Simulation summary

We ran PET-MAD (a learned potential) on a Σ5(210) Rh grain boundary with H at interstitial site 3 and Cl at the loose substitutional site and found that its energy of segregation per defect is -0.974 eV and its excess volume V_ex is 1.72 angstrom.